Calculated properties

crystal; case; functional; remark; result
the transition state of the gas-phase abstraction Zn(C2H5)2 + CH3 → Zn(C2H4)(C2H5) + CH4; doublet path; ωB97X-D3(BJ); -; "C···H separation in the bond undergoing cleavage 1.29 angstrom; MBO of the breaking C–H bond 0.58; C-H distance (forming bond) 1.42 angstrom; Mayer bond order (MBO) of the C–H bond being formed 0.48"
the transition state of the gas-phase abstraction Ir(Me-amd)(CO)2 + CH3 → Ir(CH3NC(CH2)NCH3)(CO)2 + CH4; "doublet path; Me-amd: N,N'-dimethylacetamidinate"; ωB97X-D3(BJ); -; "C···H separation in the bond undergoing cleavage 1.30 angstrom; MBO of the breaking C–H bond 0.55; C-H distance (forming bond) 1.39 angstrom; Mayer bond order (MBO) of the C–H bond being formed 0.50"
reactant complex of the gas-phase abstraction Co(tmeda)Cl2 + OH → Co(CH3N(CH3)CH2CHN(CH3)CH3)Cl2 + H2O; "triplet; tmeda: tetramethylethylenediamine"; ωB97X-D3(BJ); spin-contaminated; "r(C–H) of the scissile bond 1.10 angstrom; C-H MBO (bond broken on reaction) 0.92; oxygen–hydrogen distance for the bond that the reaction forms 3.72 angstrom; Mayer bond order of the O–H bond formed in the reaction 0.00"
reactant complex of the gas-phase abstraction Cu(dmap)2 + OH → Cu(CH3N(CH3)CHCH(CH3)O)(dmap) + H2O; "singlet; dmap: 1-dimethylamino-2-propoxide"; ωB97X-D3(BJ); -; "r(C–H) of the scissile bond 1.09 angstrom; C-H MBO (bond broken on reaction) 0.90; oxygen–hydrogen distance for the bond that the reaction forms 2.45 angstrom; Mayer bond order of the O–H bond formed in the reaction 0.00"
abstraction Sn(CH3)4(g) + H(g) → Sn(CH2)(CH3)3(g) + H2(g); -; ωB97X-D3(BJ); -; "bond length r(C–H) (reactant 1, reacting bond) 1.10 angstrom; Mayer bond order of the first reactant's reacting carbon–hydrogen bond 0.95; q_Hirshfeld(Sn) in the first reactant 0.52 e; Hirshfeld partial charge on C at the reaction center of the first reactant -0.26 e"
the transition state of the gas-phase abstraction Pt(MeCp)(CH3)3 + O → Pt(cyclo[C(CH2)CHCHCHCH])(CH3)3 + OH; triplet path; ωB97X-D3(BJ); -; "C···H separation in the bond undergoing cleavage 1.22 angstrom; MBO of the breaking C–H bond 0.69; O-H distance (forming bond) 1.34 angstrom; Mayer bond order (MBO) of the O–H bond being formed 0.36"
gas-phase abstraction Ru(PhEt)(chd) + F → Ru(cyclo[CH2CHCHCHCHCH])(PhEt) + HF; PhEt: ethylbenzene, chd: 1,3-cyclohexadiene; ωB97X-D3(BJ); -; "bond length r(C–H) (reactant 1, reacting bond) 1.11 angstrom; Mayer bond order of the first reactant's reacting carbon–hydrogen bond 0.94; q_Hirshfeld(Ru) in the first reactant 0.32 e; Hirshfeld partial charge on C at the reaction center of the first reactant -0.08 e"
reactant complex of the gas-phase abstraction Cu(P(CH3)3)(acac) + NH2 → Cu(CH3C(O)CHC(CH2)O)(P(CH3)3) + NH3; "doublet; acac: acetylacetonate"; ωB97X-D3(BJ); -; "r(C–H) of the scissile bond 1.10 angstrom; C-H MBO (bond broken on reaction) 0.96; nitrogen–hydrogen distance for the bond that the reaction forms 5.00 angstrom; Mayer bond order of the N–H bond formed in the reaction 0.00"